compound	case	functional	remark	isotropic hyperfine coupling constant of ¹⁷⁷Hf [MHz]	¹⁷⁷Hf anisotropic hyperfine parameter b (A∥ = a + 2b) [MHz]
monoclinic HfO2	C–Y defect pair (C_O–Y_Hf), charge +2, spin 1/2, on the O site with 3 Hf at a mean 2.08 Å, about C1 symmetry, nucleus: Hf with 6 O at 2.03 to 2.28 Å and 1 C at 2.52 Å, 2.52 Å from the atom with the most spin	r2SCAN on HSE06 geometries	the isotropic part lacks core polarization	57.0	6.08